DFT results

At the DFT (r2SCAN) level, t-phase Hf0.5Zr0.5O2 (P42/nmc) with 6.25% Y (cation-site basis) and 1.56% compensating O vacancies (O-site basis) (in-plane lattice fixed to the polar phase's (001) plane at -3% biaxial strain, most stable orientation of this phase, one Hf15Zr15Y2O63 special quasirandom structure) (remark: not checked against measurements) shows a shortest edge length of the pseudo-cubic unit cell of 4.915 Å, an intermediate pseudo-cubic cell parameter of 5.120 Å and a longest pseudocubic axis of 5.244 Å.